{"compound": "Ti2Ni2Cu2InAl", "space_group": "P-4m2", "system": "W_Ti (14-fold site), on 1 of 8 sublattice sites", "method": "HSE06", "mean density of states in a window of roughly ±0.4 eV centred on E_F [states/eV per atom]": 0.265}
{"compound": "In3GaAl2Te6", "space_group": "Cm", "method": "SevenNet-l3i5+D3(BJ) (machine-learned potential)", "ΔE_f [eV/atom]": -0.3}
{"compound": "V3Cr2Ru", "space_group": "P4/mmm", "system": "(101) surface, 8.3 Å film", "method": "r2SCAN+rVV10", "mean density of states in a window of roughly ±0.2 eV centred on E_F [states/eV per atom]": 0.811}
{"compound": "PdAu3", "space_group": "P63/mmc", "system": "(0001) surface, 9.4 Å film", "method": "EAM (force field)", "surface energy [J/m^2]": 1.0}
{"compound": "Mg8La", "space_group": "I4/mmm", "method": "mBEEF", "remark": "doubtful: it includes the strain energy of another functional's geometry", "ΔE_f [eV/atom]": 0.0}
{"compound": "Sn2SiGe4C", "space_group": "Pm", "method": "PET-OMat-S (machine-learned potential)", "longitudinal wave speed c_L in a polycrystal [km/s]": 4.506, "transverse wave speed c_T in a polycrystalline solid [km/s]": 2.539, "Debye temperature from elastic wave velocities [K]": 296.7}
{"compound": "CaNi2Cu4", "space_group": "I4/mmm", "system": "(100) facet, d_slab = 9.3 Å", "method": "r2SCAN", "work function φ [eV]": 4.2}
{"compound": "MoIr5", "space_group": "C2/m", "system": "(010) surface, 5.8 Å film", "method": "PBEsol", "work function φ [eV]": 5.2}